Calculated properties

monoclinic Hf1 S3 Se1 Ti1 (space group Cm, no. 8)
functional: r2SCAN+D3(BJ)
average of the 6 shortest interatomic distances from the Ti site: 2.468 Å

TiZrVTe6 (space group Cm)
functional: r2SCAN+rVV10
average of the 6 shortest interatomic distances from the Ti site: 2.769 Å

monoclinic Co3 Nb4 Ni3 Ti2 (space group Pm, no. 6)
functional: r²SCAN
average of the 6 shortest interatomic distances from the Ti site: 2.438 Å

monoclinic La4 P1 S2 Ti1 (space group P2/m, no. 10)
functional: r²SCAN
average of the 6 shortest interatomic distances from the Ti site: 3.128 Å

monoclinic S2 Se4 Ta1 Ti2 (space group Cm, no. 8)
functional: r2SCAN+D3(BJ)
average of the 6 shortest interatomic distances from the Ti site: 2.514 Å

monoclinic Pt2 Se5 Te1 Ti1 (space group Cm, no. 8)
functional: PBEsol
average of the 6 shortest interatomic distances from the Ti site: 2.586 Å

monoclinic Ni1 S4 Ti2 (space group C2/m, no. 12)
functional: PBEsol
average of the 6 shortest interatomic distances from the Ti site: 2.416 Å

monoclinic S2 Se2 Sn1 Ti1 (space group C2/m, no. 12)
functional: r2SCAN+rVV10
average of the 6 shortest interatomic distances from the Ti site: 2.534 Å

monoclinic Se4 Ti1 Zr1 (space group P2/m, no. 10)
functional: r2SCAN+D3(BJ)
average of the 6 shortest interatomic distances from the Ti site: 2.575 Å

monoclinic Pt2 Se6 Ti1 (space group C2/m, no. 12)
functional: r2SCAN+rVV10
average of the 6 shortest interatomic distances from the Ti site: 2.571 Å

monoclinic Cd1 O7 Si2 Ti1 (space group C2, no. 5)
functional: r²SCAN
average of the 6 shortest interatomic distances from the Ti site: 1.971 Å

HfTi2VN4 (space group Cm)
functional: PBEsol
average of the 6 shortest interatomic distances from the Ti site: 2.117 Å

TiTaV2C4 (space group C2/m)
functional: r²SCAN
average of the 6 shortest interatomic distances from the Ti site: 2.161 Å

monoclinic TiTe2 (titanium ditelluride) (space group C2/m, no. 12)
functional: rev-vdW-DF2
average of the 6 shortest interatomic distances from the Ti site: 2.767 Å

TiSeTe (space group P21/m)
functional: r2SCAN+D3(BJ)
average of the 6 shortest interatomic distances from the Ti site: 2.656 Å